{"formula": "low-cristobalite SiO2(101) carrying 4.9 single (Q³) SiOH groups per 100 Å²", "case": "reaction O-H* + B(OiPr)3 → O-B(OiPr)2* + iPrOH (first ligand exchange), 1.63 nm² cell", "xc": "RPBE//r2SCAN+rVV10", "remark": "r2SCAN+rVV10 missed its lab check on barriers", "Ea (from the adsorbed state) [eV]": 1.32, "barrier height measured from the separated reactants [eV]": 1.72, "ΔE‡_rev (adsorbed products → TS) [eV]": 1.67, "largest energy rise from any state to any later state along the reaction coordinate, including product desorption [eV]": 1.72}
{"formula": "Si(100)-(2×1), with one H on each dimer atom", "case": "reaction Si-H* + La(iPrCp)3 → Si-La(iPrCp)2* + iPrCpH (ligand exchange on a hydrogen-ended surface), 1.18 nm² cell", "xc": "rev-vdW-DF2//r2SCAN+rVV10", "remark": "not checked against measurements; crowded by its periodic images", "Ea (from the adsorbed state) [eV]": 1.14, "barrier height measured from the separated reactants [eV]": 0.11, "ΔE‡_rev (adsorbed products → TS) [eV]": 0.09}
{"formula": "Si0.5Ge0.5(100)-(2×1), with one Cl on each dimer atom", "case": "etch step Cl(g) → Cl (on its neighbour Si), with none of the surface's bonds parted (the first reaction of Cl• near the Si-Si back bond of (*Ge)(*GeCl)(*Si)SiCl), 1.22 nm² cell", "xc": "rev-vdW-DF2//r2SCAN+rVV10", "remark": "r2SCAN+rVV10 missed its lab check on barriers; another bond may react more easily; its electronic state is in doubt; one random arrangement of the alloy; semilocal DFT tends to lower or remove radicals' barriers; the etchant has already bound at the start; the saddle may be that of another motion", "energy barrier from the start of the reaction path [eV]": 0.03}
{"formula": "β-Si3N4(0001) surface with 6.0 NH2 groups and 6.0 NH groups per nm²", "case": "etch step (*N)2(*NH)SiH + HF(g) → (*N)2SiHF···*NH2 (HF adding across the Si-N back bond (to *NH)), 1.50 nm² cell", "xc": "HSE06-D3(BJ)//r2SCAN+rVV10 with a ωB97M-V cluster correction", "remark": "r2SCAN+rVV10 missed its lab check on barriers; a higher saddle may lie on the way", "energy barrier from the adsorbed reactants to the transition state [eV]": 1.22}
{"formula": "Ge(100)-(2×1), with one SH and one H on each dimer, and every SH on the same side of the row", "case": "etch step (*Ge)2(*GeH)Ge(SH) + HCl(g) → (*Ge)2(*GeH)GeCl + H2S(g) (HCl replacing SH), at the Ge that starts bonded to S at 2.27, Ge at 2.45, Ge at 2.46 and Ge at 2.51 Å, whose 2.27 Å bond breaks, 1.28 nm² cell", "xc": "HSE06-D3(BJ)//r2SCAN+rVV10 with a ωB97M-V cluster correction", "remark": "r2SCAN+rVV10 missed its lab check on barriers", "energy barrier from the adsorbed reactants to the transition state [eV]": 0.87, "energy of the transition state with respect to the infinitely separated reactants [eV]": 0.56, "ΔE‡_rev (adsorbed products → TS) [eV]": 0.98}
{"formula": "clean Si(001)-(2×1) surface, εxx = εyy = −1.5%", "case": "reaction Bi (adatom) + Si (top layer) → Bi (top layer) + Si (adatom) (an adatom's exchange into the top layer), 2.29 nm² cell", "xc": "HSE06-D3(BJ)//r2SCAN+rVV10", "remark": "not checked against measurements; a structure isn't fully relaxed; its electronic state is in doubt; may be too high, as neighbouring dimers tilt alike at a saddle", "E_act [eV]": 1.29, "ΔE‡_rev [eV]": 1.48}
{"formula": "otherwise clean InP(111)A-2×2", "case": "reaction AsH3(g) + Cl* → AsH2* + HCl(g) (exchange with a surface group; the molecule's H atom bonds to the surface group's Cl atom, and the rest of the molecule stays on the surface) at a surface In atom, a neighbouring P bears H, 1.80 nm² cell", "xc": "RPBE//r2SCAN+rVV10", "remark": "not checked against measurements; the barrier may be largely the molecule's release from another site; the saddle may be that of another motion", "activation barrier from the adsorbed state [eV]": 1.01, "ETS − E(separated reactants) [eV]": 0.94, "ΔE‡_rev (adsorbed products) [eV]": 0.07, "overall barrier height, largest energy difference between any state and a later, higher one, counting desorption [eV]": 1.01}
{"formula": "amorphous Si2N2O with 1.7 NH2, 3.4 OH and 3.4 NH per nm²", "case": "etch step (*NH)2(*O)SiF + H2O(g) → (*NH)2SiF(OH) + *OH (H2O breaking the Si-O back bond), at the Si that starts bonded to F at 1.59, O at 1.64, N at 1.69 and N at 1.71 Å, whose 1.64 Å bond breaks, 1.18 nm² cell", "xc": "RPBE//r2SCAN+rVV10", "remark": "r2SCAN+rVV10 missed its lab check on barriers; a lower path may exist; its edge-sharing tetrahedra may be unusually reactive; one patch of a glass that a learned potential made; one site of one small amorphous model; the surface is metastable, as it has a lower form", "energy barrier from the adsorbed reactants to the transition state [eV]": 1.92, "energy of the transition state with respect to the infinitely separated reactants [eV]": 1.87, "backward activation energy Ea,b [eV]": 2.02}
{"formula": "bare monoclinic HfO2(001)", "case": "etch step Br2(g) → Br (on 1 Hf and 1 O) + Br (on 2 Hf), with the surface's Hf-O formed, and Hf-O parted (Br2 breaking its Br-Br bond), 1.06 nm² cell", "xc": "RPBE//r2SCAN+rVV10", "remark": "not checked against measurements; a higher saddle may lie on the way; the saddle covers only a later part of the step; the surface is metastable, as it has a lower form", "intrinsic activation energy (relative to the adsorbed reactant) [eV]": 0.38, "ETS − E_separated reactants [eV]": 0.04}
{"formula": "bare α-Al2O3(1-102)", "case": "etch step *OH + *OH → *O + H2O(g) (H2O forming from OH and a neighbouring OH; once the site has reacted with 2 HCl), 1.22 nm² cell", "xc": "rev-vdW-DF2//r2SCAN+rVV10", "remark": "not checked against measurements; the initial surface may have a lower form", "forward barrier height ΔE‡ [eV]": 1.43, "ΔE‡_rev (adsorbed products → TS) [eV]": 0.05}
{"formula": "clean InAs(001)-β2(2×4)", "case": "reaction H2O(g) → OH* + H* (dissociative adsorption) at the two atoms of one dimer (bare As and bare As), the dimer is a top one, 2.96 nm² cell", "xc": "r2SCAN+rVV10", "remark": "this method missed its lab check on barriers; a higher saddle may lie on the way; the adsorbed state is at another site", "activation barrier from the adsorbed state [eV]": 2.75}
{"formula": "GaN(0001):F (3 F per 4 top Ga)", "case": "ligand transfer F* + SiCl4 → Cl* + SiFCl3, which hands Cl to a top Ga atom (originally bonded to 3 N and 3 F), 1.40 nm² cell", "xc": "HSE06-D3(BJ)//r2SCAN+rVV10", "remark": "r2SCAN+rVV10 missed its lab check on barriers; a higher saddle may lie on the way; a lower path may exist; other bonds change too; the polar slab has an unscreened field", "intrinsic activation energy (relative to the adsorbed reactant) [eV]": 0.18, "ETS − E_separated reactants [eV]": -0.82, "reverse activation energy from an intermediate [eV]": 1.01, "maximum energy climb along the path through desorption, from any state to a later one [eV]": 1.00}